DFT results

1. GaIn3Te3Se, 2D sheet: PBEsol+D3(BJ) (remark: doubtful: it includes the strain energy of another functional's geometry) mixing energy relative to isostructural In3GaSe4 and In3GaTe4 sheets 20.73 meV per atom
2. WSnS4 (space group C2/m), sheet, 1 layer: r²SCAN+D3(BJ) average nearest-neighbor distance ⟨d_NN⟩ 2.446 Å, vertical height h between the lowest and highest atoms 3.109 Å, lattice parameter a 3.357 Å, length of lattice vector b 6.251 Å
3. PtNi (space group Pmc2_1), copper-on-nickel substitution (next to 6 Ni and 6 Pt), 1 in every 12 substituted: r2SCAN electronic density of states near the Fermi level (within about 0.4 eV) 0.980 states/eV per atom, spin polarization P close to the Fermi level -50.05 %, net μ_spin per cell 13.94 μ_B, highest spin magnetic moment among all atomic sites 1.043 μ_B
4. Au8Sn (space group I4/mmm), (001) surface, 8.2 Å film: PET-OMat-S (machine-learned potential) E_surf 0.72 J/m2
5. ScGdSb (space group P4/nmm), (100) face, t_film = 8.6 Å: PBEsol average nearest-neighbor distance ⟨d_NN⟩ 3.019 Å, vertical distance between the film's topmost and bottommost nuclei 6.573 Å, shortest interatomic distance 2.949 Å
6. V3Ru (space group Fm-3m), (110) surface, 6.3 Å film: HISS electronic density of states near the Fermi level (within about 0.2 eV) 0.532 states/eV per atom
7. ordered SrMg0.5Zn0.5 (space group R3m): LDA electronic density of states near the Fermi level (within about 0.2 eV) 1.073 states/eV per atom, ⟨v_F⟩ 3.615 10⁵ m/s
8. Zr3Co2Cu3 (space group P-62m): MACE-MPA-0 (machine-learned potential) E_f -0.22 eV atom⁻¹